DFT results

When a surface Hf atom (bonded to 6 O, and to N of the adsorbate; 1.1 Å below the adsorbate-free surface's top heavy atom; one of 2 alike) beside the adsorbed product of the step Hf(NMe2)3* → Hf(NMe2)2* + NMe2* (earlier: Hf(NMe2)4 dissociates at its bond to NMe2) on bare m-HfO2(-111) surface (areal coverage of 0.76 per square nanometer) is calculated with HSE06 ΔSCF on r2SCAN+rVV10 geometries (remark: its lab check passed, but had no case like this; the product may have lower forms; less sure for a transition metal in a compound), the Hf 4f7/2 binding energy shift relative to the substrate peak is -0.29 eV.